1. monoclinic Ir2Ru3Mn (P2/m, No. 10): DFT-PBEsol formation enthalpy 0.00 eV per atom
2. MoRu2Ni2 (I4mm): DFT-r2SCAN atomic volume 12.7 Å^3/atom
3. orthorhombic Ga2RhMg3 (Immm, No. 71): DFT-HSE06 computed energy gap 0.00 eV
4. tetragonal AlNi (I41/amd, No. 141), Ga on the Al site, on 1 of 18 sublattice sites: DFT-HSE06 substitution energy E_sub 0.42 eV
5. Mo2VSnS8 (P3m1), Sb substituting for Mo (site 1 of 2), 1 in 6: vdW-DF-cx (remark: doubtful: it includes the strain energy of another functional's geometry) substitution energy E_sub 4.40 eV
6. monoclinic NiZr2S4 (Cm, No. 8), (010) face, film 9.1 angstroms in thickness: SG4 ionization potential (IP) 4.62 eV
7. tetragonal AlGa4Zn3Ca2 (P-4m2, No. 115), neutral Zn vacancy (5-fold site), 40 atoms per supercell: DFT (LDA) DOS within ~0.4 eV of E_F 0.331 states/eV per atom
8. orthorhombic Ir13Fe3 (Amm2, No. 38), neutral Fe on the Ir site (site 3 of 7), 32-atom host supercell, Ir-rich regime: DFT-r2SCAN formation energy 0.02 eV
9. orthorhombic Rb5ClI4 (Immm, No. 71), (100) face, film 10.0 angstroms in thickness: WC ionization potential (IP) 4.97 eV
10. monoclinic ZnHgCdS3 (C2, No. 5): DFT-r2SCAN length of lattice vector a 19.60 angstrom, b lattice parameter 4.124 angstrom, unit-cell edge length c 6.571 angstrom, ρ_calc 6.247 g cm⁻³, average nearest-neighbor distance ⟨d_NN⟩ 2.416 angstrom, conventional unit cell angle β 108.2 deg
11. Hf5NbFe4 (P4/mmm): N12 computed energy gap 0.00 eV
12. Ra2SrPtO6 (Fm-3m): PET-MAD-S 1.6 (machine-learned potential) lowest zone-center optical phonon frequency (negative if imaginary) -76.00 cm⁻¹
13. tetragonal AuRh2Hf2 (P4/mbm, No. 127): optB86b-vdW (remark: doubtful: it includes the strain energy of another functional's geometry) formation enthalpy -0.74 eV per atom
14. orthorhombic Ag2RaSiSe4 (I222, No. 23), (010) face, film 10.9 angstroms in thickness: DFT-PBEsol ionization potential (IP) 4.81 eV
15. triclinic Rb2Sb2SSe3 (P1, No. 1), Bi on the Se site (site 2 of 3), on 1 of 12 sublattice sites: DFT-PBEsol substitution energy E_sub 2.17 eV
16. r-BN (R3m), neutral B-on-N antisite, 64-atom cell: r2SCAN+rVV10 average nearest-neighbor outward relaxation at the defect site 0.126 angstrom, maximum host-atom displacement 0.320 angstrom
17. monoclinic Al6N2P3As (Cm, No. 8), Ga on the Al site (site 6 of 6), on 1 of 18 sublattice sites: r2SCAN+rVV10 substitution energy E_sub 0.80 eV
18. orthorhombic IrCr (Pmma, No. 51), (100) face, film 10.4 angstroms in thickness: DFT-PBEsol surface formation energy 2.94 J/m²
19. hexagonal Sm2O3 (P-3m1, No. 164): DFT-r2SCAN magnetic moment 2.00 μB per atom
20. tetragonal CoTa4Si (I422, No. 97), neutral Ta on the Si site, 24 atoms per supercell: optB86b-vdW DOS within ~0.4 eV of E_F 0.861 states/eV per atom
21. tetragonal Pd2Ti (I4/mmm, No. 139), Sn on the Pd site, on 1 of 18 sublattice sites: PET-OMAD-S (machine-learned potential) substitution energy E_sub -0.16 eV
22. rhombohedral Y2MgGeO6 (R-3, No. 148), (11-20) face, film 8.1 angstroms in thickness: HISS (remark: doubtful: it includes the strain energy of another functional's geometry) surface formation energy 1.25 J/m²
23. tetragonal Ru2VMg (P4/mmm, No. 123), (110) face, film 8.4 angstroms in thickness: r2SCAN+rVV10 work function 4.60 eV
24. tetragonal ZnHgMg2S4 (I-42m, No. 121): SCAN+rVV10 m_h* (harmonic average over directions) 0.484 m_0